Simulation summary

1. α-cristobalite SiO2(101) with 4.9 single silanols per nm², gain peak (mostly the rock of CH3 bonded to N) in the infrared difference spectrum (after less before, reacting groups only, field normal to the surface, 20 cm-1 line width) of the step O-H* + SiMe2(NMe2)2 → O-SiMe2(NMe2)* + HNMe2, 1.6 nm² cell: r2SCAN+rVV10 (remark: not checked against measurements; the product may have lower forms) IR intensity gain per cell, expressed as a single line of equal peak height 5.1 km/mol
2. reaction of the OH⁻ anion with GeH3–SnH3 (model compound for GeSn) that cleaves the Ge–Sn linkage in water, microsolvated by 3 additional H2O, c(etchant) = 1 mol/L, direct path without an adduct: ωB97M-V/C-PCM//B3LYP-D4 (remark: this method missed its lab check) ΔG‡ at 25 °C (maximum rise in G from the reactants or any prior minimum) 91.9 kJ/mol, decadic logarithm of the Eyring–Polanyi rate per bond in s⁻¹ at 25 °C with etchant at 1 mol dm⁻³ -3.3
3. bare α-Al2O3 (0001) substrate, surface Al atom (bonded to 3 O, and to O of the adsorbate; 0.3 Å above the adsorbate-free surface's top heavy atom) beside intact adsorbed Si(OEt)4, surface coverage 0.73 nm⁻²: PBEsol ΔSCF on r2SCAN+rVV10 geometries (remark: its lab check passed, but had no case like this) aluminum 2p3/2 core-electron binding energy shift (ΔCEBE) from the same level in the substrate -0.02 eV
4. Si-terminated fluorite CoSi2(100) with a flat, clean surface, 113 Å² surface cell: r2SCAN + Boltzmann transport (remark: this method missed its lab check on pure metals; the bare face reconstructs in this cell) diffusivity of surface scattering, 1 - p (0 if perfectly specular) 0.634, thickness-normalized surface resistivity contribution, Δρ·t per surface, thick film 10.39 μΩ cm nm, diffuse scattering fraction 1 - p before relaxation (0 for specular scattering) 0.066, resistivity size-effect coefficient per surface, Δρ × t, thick-film limit, diffuse limit (p = 0) 16.38 μΩ cm nm
5. orthorhombic ZrAu3 (space group Pmmn, No. 59), with b the longer of the a and b axes: PBEsol (remark: not checked against measurements) specific Sharvin conductance, (111) plane 0.518 ×10¹⁵ S/m², mean ballistic G/A, averaged over all planes 0.540 ×10¹⁵ S/m²
6. β-phase Si3N4 (0001) surface with areal densities of 6.0 NH2/nm² and 6.0 NH/nm², band of the C-C stretch of CH3 bonded to C (mixed with the rock of CH3 bonded to C; one mode per cell) at the reacting site after the step N-H* + Hf(NEtMe)4 → N-Hf(NEtMe)3* + HNEtMe, in-plane cell area of 1.5 nm²: PBEsol (remark: such values missed their lab check in r2SCAN+rVV10; the product may have lower forms) harm. freq. 1036 1/cm
7. the gas-phase dissociative electron attachment e⁻ + InCp → In⁻ + Cp: B2GP-PLYP-D3(BJ)//ωB97X-D3(BJ) (remark: not checked against measurements; an atom's spin-orbit lowering may be too small) thermochemical reaction threshold ΔE(0 K) 3.11 eV
8. single Cu atom adsorbed on the Rh(111) surface at 1/4 ML N coverage: PBEsol (remark: not checked against measurements; the added element's arrangement is assumed) hopping barrier along the easiest diffusion direction 0.269 eV
9. diamond (C), Cu_C center, charge +1, spin 1, about C3v symmetry, nucleus: C with 4 C at 1.52 to 1.55 Å and 1 Cu at 2.48 Å, 2.48 Å from the atom with the most spin, mean of 3 alike: HSE06 principal ¹³C hyperfine coupling constant of smallest magnitude -5.38 MHz, intermediate-magnitude principal value of the ¹³C hyperfine tensor -7.68 MHz, largest-magnitude principal value of the ¹³C hyperfine tensor -8.31 MHz, core spin-polarisation contribution to the ¹³C Fermi contact term 0.33 MHz
10. hexagonal WC (space group P-6m2, No. 187), unsupported nanowire of diameter 0.83 nm with its axis along [10-10], made, 26 atoms/cell, cell formula W13C13: r2SCAN (remark: magnetic here, unlike the bulk, perhaps spuriously) mean change in bond length after relaxation, relative to the as-cut structure -3.1 %, maximum transverse internuclear separation d_max in the wire 7.4 Å
11. reaction (CF3)2CO(g) → CF3C(O)CF2(g) + F(g), parent molecule: hexafluoroacetone: PBE0-D3(BJ)//ωB97X-D3(BJ) (remark: not checked against measurements) bond dissociation energy at 0 K 4.49 eV
12. Si0.5Ge0.5(100)-(2×1) with its dimer atoms each bearing one H, etch step (*Ge)Ge(OH)3 + H2O(g) + H2O(g) → *GeH + Ge(OH)4(g) + H2O(g) (H2O breaking the last Ge-Ge back bond, with a second H2O as the proton's relay; once the site has reacted with 2 H2O), surface area of 1.22 nm² per cell: transition-state theory on ωB97M-V//r2SCAN+rVV10 with a CCSD(T) cluster correction (remark: r2SCAN+rVV10 missed its lab check on barriers; a higher saddle may lie on the way; a lower path may exist; one random arrangement of the alloy) log10 of the unimolecular rate constant in s⁻¹ at 25 °C, adsorbed state to transition state -22.3, log10 of the unimolecular rate constant in s⁻¹ at 250 °C, adsorbed state to transition state -7.8, log10 of the unimolecular rate constant in s⁻¹ at 600 °C, adsorbed state to transition state -0.1
13. dissociative attachment process e + (CF3CO)2O → F⁻ + CF3C(O)OC(O)CF2 in the gas phase, parent molecule: trifluoroacetic anhydride: ωB97M-V//ωB97X-D3(BJ) (remark: not checked against measurements) thermochemical reaction threshold ΔE(0 K) 1.54 eV
14. polar orthorhombic Hf0.5Zr0.5O2 (space group 29) with a cation-site Ti fraction of 6.25%, coherently strained (111) film, +1% biaxial, disorder represented by one Hf15Zr15Ti2O64 quasirandom cell, single ferroelectric domain, 1-axis long, 3-axis parallel to the fluorite-referenced polarization: r2SCAN+rVV10 (remark: not checked against measurements) clamped-film piezoelectric coefficient d33,f along the film normal -2.04 pm/V
15. parallel bilayer of HfSe2 midway between AbC AbC and AbC BcA stacking, stacking sequence read from the bottom up, capital letters denote anions: LDA (remark: not checked against measurements; rough, as the gap is nearly or fully closed) E_rel (reference: AbC AbC stacking) 39.33 meV per unit cell, vertical separation between the closest atomic planes of neighboring layers 3.063 Å
16. bare Pt(111) slab, tricarbonyl(trimethylenemethane)ruthenium adsorbed on a full inhibitor layer of ethanol (bound by EtOH → C2H5O* + ½ H2; 4.2 per nm²), surface cell area 1.67 nm², p = 10 Pa: transition-state theory on optB88-vdW//r2SCAN+rVV10 (remark: not checked against measurements; the reference layer relaxed to a lower form; with estimated vibrations) common logarithm of the fraction of sites occupied by the intact molecule at equilibrium at 250 °C, disregarding reactions -8.9